Calculations on orthorhombic SiBrF3 in Aem2, no. 39 with rev-vdW-DF2 yield a total magnetic moment per atom of 0.00 μB/atom.
Calculations on cubic Mn5Rh4Te4 in P-43m, no. 215 with r2SCAN+rVV10 yield a heat of formation of -0.37 eV/atom.
Calculations on tetragonal In2AlAs3 in I-4m2, no. 119 with HSE06 yield a calculated min. direct gap of 1.13 eV.
Calculations on tetragonal Cs3Ba2Pa3O11 in P4/mmm, no. 123 with r2SCAN yield a density of 7.03 g cm⁻³, an energy above the lowest-energy combination of other phases of 74 meV atom⁻¹ and a crystal binding energy relative to isolated atoms of 6.18 eV/atom.
With PBE, we obtain for NaUS2 in R-3m a total magnetic moment per atom of 0.00 μB/atom.
With HSE06, we obtain for KMnO2 in Pmmn a calculated VBM–CBM gap of 4.06 eV.
With r2SCAN, we obtain for orthorhombic ScIrGe in Pnma, no. 62 a mean atomic volume of 16.7 A^3/atom.
With HSEsol, we obtain for monoclinic K2BeAs2 in C2/c, no. 15 a mean atomic volume of 25.9 A^3/atom.